First-principles data

Q: What does HSE06 on r2SCAN geometries give for an H atom (neighbours Zn at 1.66 Å (which has 3 O), In at 1.95 Å (4 O); nearest O at 2.75 and 2.78 Å) at an O vacancy holding two H (charge 0; as two H on metals; the missing O was bonded to 3 In and 1 Zn; nearest metals In at 2.1 Å, In at 2.3 Å, Zn at 2.3 Å, In at 2.4 Å and Zn at 2.9 Å) in InGaZnO$_{4}$ with an amorphous structure (remark: such values missed their lab check, which had only other elements; a learned potential made the glass; includes a lasting rearrangement of the glass)?
A: The ²H NMR quadrupolar coupling parameter C_Q is 0.050 MHz and the quadrupolar asymmetry parameter η$_{Q}$ is 0.64.